Computed values

DFT (PBEsol) gives the (0001) surface of C40 NbSi2 (P6422) (6.6 Å film) a γ$_{surf}$ of 2.51 J/m2. r2SCAN+SOC gives the Cs$_{2}$ClBr (10$\bar{1}$0) surface (R$\bar{3}$m) (4.4 Å film) (remark: doubtful: it includes the strain energy of another functional's geometry) a γ$_{surf}$ of 0.20 J/m2. DFT (PBE) gives the ZnSiO$_{3}$ (100) surface (C2/m) (17.8 Å film) a γ$_{surf}$ of 1.57 J/m2. PET-OMat-S+D3(BJ) (machine-learned potential) gives the InAlPAs (010) surface (Pm) (10.2 Å film) a γ$_{surf}$ of 0.83 J/m2. DFT (PBEsol) predicts that a (11-20)-oriented surface of trigonal Al2 Ga1 In1 N4 (No. 156) (4.8 Å film) has a γ$_{surf}$ of 1.86 J/m2. rigid-ion Morse (force field) predicts that the (100) surface of alpha-PbO2-type GeO2 (Pbcn) (4.3 Å film) has a γ$_{surf}$ of 2.71 J/m2. WC gives the (010) surface of MgCdZn2O4 (Amm2) (11.8 Å film) (remark: doubtful: it includes the strain energy of another functional's geometry) a γ$_{surf}$ of 2.57 J/m2. DFT-LDA predicts that the SnC (11$\bar{2}$0) surface (P3m1) (7.2 Å film) (remark: doubtful: it includes the strain energy of another functional's geometry) has a γ$_{surf}$ of 1.14 J/m2. CHGNet 0.3.0 (machine-learned potential) gives the corundum-type Ti$_{2}$O$_{3}$ (0001) surface (R$\bar{3}$c) (7.0 Å film) a γ$_{surf}$ of 0.76 J/m2. DFT (PBE) predicts that the (10-10) surface of Co2NiSi6 (P-3m1) (13.1 Å film) has a γ$_{surf}$ of 1.83 J/m2. DFT (PBE) predicts that the SrZrO$_{2}$ (11$\bar{2}$0) surface (R3m) (5.4 Å film) (remark: doubtful: it includes the strain energy of another functional's geometry) has a γ$_{surf}$ of 0.57 J/m2. Vashishta (force field) gives the (001) surface of keatite (SiO2) (P43212) (4.6 Å film) a γ$_{surf}$ of 0.21 J/m2. Measurements on SiO2 (phase not stated) find a mean surface energy of 0.287 J/m². DFT (PBEsol) gives the L12 PtAu$_{3}$ (111) surface (7.0 Å film) a γ$_{surf}$ of 1.20 J/m2. DFT (PBEsol) predicts that the TiPtNiAl$_{3}$ (010) surface (Amm2) (7.8 Å film) has a γ$_{surf}$ of 1.85 J/m2. DFT (PBE) gives the ZrTi$_{3}$O$_{8}$ (010) surface (Cmmm) (9.8 Å film) (remark: doubtful: it includes the strain energy of another functional's geometry) a γ$_{surf}$ of 0.72 J/m2. PET-OMAD-S (machine-learned potential) predicts that the Au$_{4}$Ag (001) surface (Immm) (7.4 Å film) has a γ$_{surf}$ of 1.19 J/m2.